| Formula | Space group | System | Method | Remark | Result |
|---|---|---|---|---|---|
| Ti2BN | Cmcm | - | r²SCAN | - | unit cell dimension a 3.136 Å; unit cell dimension b 17.11 Å; length of lattice vector c 3.010 Å; mass per unit volume 4.959 g/cm3; mean NN distance 1.954 Å; minimum nearest-neighbour distance 1.782 Å |
| Mo₂Si₃C₅ | Cm, no. 8 | neutral point defect Hᵢ, 30 atoms per supercell | PBEsol+DMFT | - | largest paramagnetic-state d-shell local moment at long times 0.185 μ_B; instantaneous d-shell moment (maximum over sites) 1.760 μ_B |
| Mo₃Ta₄ | C2/m, no. 12 | (100)-oriented surface, 10.1 Å thick film | GGA-PBEsol | - | WF 4.19 eV |
| Rb2ThSnS4 | P2/m | Sr substituting for Rb (site 2 of 2), 1 in 8 | r²SCAN | - | unit cell dimension a 7.401 Å; unit cell dimension b 4.213 Å; length of lattice vector c 7.816 Å; average distance from the dopant site to its 6 nearest neighbors 3.214 Å; atomic volume change ΔΩ/Ω_0 -2.780 % |
| Pt₄TiS₃Se₇ | Cm, no. 8 | point defect Sb_Se (site 5 of 7), 14.3% Sb doping | LDA | - | density of states N(E) averaged over approximately E_F ± 0.4 eV 0.247 states/eV per atom |
| Sn₂RuY | Cmcm, no. 63 | (001)-oriented surface, 7.4 Å thick film | r²SCAN | - | mean NN distance 2.739 Å; slab thickness between the outermost nuclei 6.613 Å; minimum nearest-neighbour distance 2.643 Å |
| VZr₃HfN₅ | I4mm, no. 107 | - | HSE06 | not the ground state; doubtful: it includes the strain energy of another functional's geometry | enthalpy of formation -1.74 eV per atom |
| ordered KNaSe₀.₅Te₀.₅ | P4mm, no. 99 | point defect Rb_Na, 1 of 8 replaced | DD-RSH-CAM+SOC | - | calculated widest gap in the density of states around E_F 3.272 eV; calculated HOMO-LUMO gap 3.272 eV |
| ilmenite nickel titanate | R3̄, no. 148 | point defect Pb_Ni, 1 of 8 replaced | LDA | not the ground state | calculated widest gap in the density of states around E_F 0.604 eV; calculated HOMO-LUMO gap 0.604 eV |
| Ta3Te4 | P63/m | (0001) surface, 8.9 Å film | HSE06 | - | density of states N(E) averaged over approximately E_F ± 0.2 eV 0.377 states/eV per atom |
| Ta₃Zr₅C₄ | Cm, no. 8 | - | HSE12s | doubtful: the cell and its end members may not have kept one structure | energy of mixing ΔE_mix (reference states: Ta₂C and Zr₂C, both in space group P3̄m1) 60.51 meV/atom |
| V7SiAl4C4 | Aem2 | far pair | optB88-vdW | - | density of states N(E) averaged over approximately E_F ± 0.4 eV 0.567 states/eV per atom |
| BiSnTi₄N₂ | P6̄m2, no. 187 | - | MACE-MPA-0 (machine-learned potential) | - | enthalpy of formation -1.01 eV per atom |
| AlSrSi₂ | P3̄m1, no. 164 | neutral point defect Hᵢ, 32 atoms per supercell | r2SCAN+SOC | - | density of states N(E) averaged over approximately E_F ± 0.4 eV 0.167 states/eV per atom |
| NiCuAl3 | P3m1 | - | MACE-MPA-0 (machine-learned potential) | - | second-order elastic constant C44 74.13 GPa; isotropic Poisson ratio (VRH) 0.252 |
| SrTe₃ | P4̄2₁m, no. 113 | - | LDA | - | calculated bandgap 0.55 eV |
| ordered Zr₀.₂₅Ti₀.₇₅Pd₃ | P4/mmm, no. 123 | neutral point defect V_Pd (site 4 of 5), 32-atom host supercell, chemical potentials taken from the elemental phases | PET-OMat-S (machine-learned potential) | - | ΔE_f 2.23 eV |
| GaInBSb₃ | Imm2, no. 44 | (100)-oriented surface, 6.2 Å thick film | HSE06 | doubtful | WF 4.71 eV |
| Al₂NiTi | - | (001)-oriented slab, about 12 Å thick, orientation given in the ordered crystal's axes, with silver in place of the outermost aluminum | optB86b-vdW | - | WF 4.40 eV |
| CuPt₂Co | R3̄m, no. 166 | (112̄0)-oriented surface, 13.4 Å thick film | r²SCAN | - | density of states N(E) averaged over approximately E_F ± 0.2 eV 0.724 states/eV per atom; spin polarization around the Fermi energy -36.37 %; largest atomic spin magnetic moment 2.245 μ_B |
| AgInTe2 | I-42d | Re substituting for Ag, 1 in 10 | mBEEF | doubtful: the moment doesn't fit the electron count, so bands are partly filled on this k-mesh | net magnetic moment of the simulation cell (spin only) 1.751 μ_B; largest atomic spin magnetic moment 0.993 μ_B |
| LaMg₂Ca | Fm3̄m, no. 225 | - | MS0 | - | density of states N(E) averaged over approximately E_F ± 0.4 eV 0.822 states/eV per atom |
| Ni₄PdS₈ | F4̄3m, no. 216 | - | PET-OMat-S (machine-learned potential) | - | lowest zone-center optical phonon frequency (negative if imaginary) 105.0 1/cm |
| FePd3 | R-3m | (11-20) surface, 6.8 Å film | GGA-PBEsol | - | surface energy σ 2.02 J/m2 |